Computed values

Formula	Space group	Case	Method	Ionization energy [eV]
calcium magnesium antimonide (CaMg2Sb2)	P-3m1	(0001) surface plane, 15.2 Å thick film	HSE06@PBE	4.26
Ge4 Si1 Sn1 (11-20) surface	P3m1	H-terminated 4.1 Å slab	DFT (PBE)	5.05
lanthanum scandium aluminum oxide (La2ScAlO6)	R-3	(11-20) surface plane, 8.3 Å thick film	DFT (PBE)	5.72
Ru1 Se1 Te1 (100) surface	Pmn2_1	9.9 Å thick film	rSCAN	5.11